Computed values

Formula  Space group  Case  expt.  Method  Result
Co5Ag3  Pmm2  -  -  EAM (force field)  softest optical mode frequency at q = 0 (negative if unstable) 60.15 1/cm
MnFe3  P2/m  -  -  MEAM (force field)  softest optical mode frequency at q = 0 (negative if unstable) 112.6 1/cm
TaNb2MoCo8  P3m1  -  -  PBEsol  softest optical mode frequency at q = 0 (negative if unstable) 57.82 1/cm
Ta6ZrRu  I4/mmm  -  -  PET-MAD-S 1.6 (machine-learned potential)  softest optical mode frequency at q = 0 (negative if unstable) 88.65 1/cm
silica (SiO2)  I41/amd  -  SiO2 (quartz (amethyst), P3121): size of the birefringence 0.009 (single crystal); SiO2 (quartz, P3121): refractive index 1.553 (at 589.3 nm, 293 K); SiO2 (α-quartz, P3121): electronic permittivity 2.4  PBEsol  softest optical mode frequency at q = 0 (negative if unstable) -29.05 1/cm; mean high-frequency relative permittivity 1.890; zero-frequency electronic refractive index (directional average) 1.375; ne − no -0.003
perfluoropentacene (C22F14)  C2/m  P = 4 GPa  -  r2SCAN+D3(BJ)  softest optical mode frequency at q = 0 (negative if unstable) 35.55 1/cm
KIn3P2Te2  P-4m2  -  -  PBEsol  softest optical mode frequency at q = 0 (negative if unstable) 10.41 1/cm
Ba2NiZn3Si2  P3m1  -  -  MACE-MPA-0 (machine-learned potential)  softest optical mode frequency at q = 0 (negative if unstable) 47.23 1/cm
Ba6MgCu  I4/mmm  -  -  HSE06  softest optical mode frequency at q = 0 (negative if unstable) 32.86 1/cm
AlNb2Mo  Fm-3m  -  -  PET-OMat-S (machine-learned potential)  softest optical mode frequency at q = 0 (negative if unstable) 127.1 1/cm
Pt5CuZn4  P4/mmm  -  -  PET-OMat-S (machine-learned potential)  softest optical mode frequency at q = 0 (negative if unstable) 41.38 1/cm
ordered Ge0.875Si0.125  P-4m2  uniaxially strained by -1% along [100]  -  Tersoff (force field)  softest optical mode frequency at q = 0 (negative if unstable) 100.7 1/cm
PbGeSi3  C2/m  -  -  MACE-MPA-0 (machine-learned potential)  softest optical mode frequency at q = 0 (negative if unstable) 42.19 1/cm
Sc2In2N3F3  C2  -  -  PET-MAD-S 1.6+D3(BJ) (machine-learned potential)  softest optical mode frequency at q = 0 (negative if unstable) 113.2 1/cm
Ir4ZnGa3  R-3m  -  -  PET-OMat-S (machine-learned potential)  softest optical mode frequency at q = 0 (negative if unstable) 90.89 1/cm
Rh5RuAl6  Cmmm  -  -  SevenNet-l3i5 (machine-learned potential)  softest optical mode frequency at q = 0 (negative if unstable) 90.82 1/cm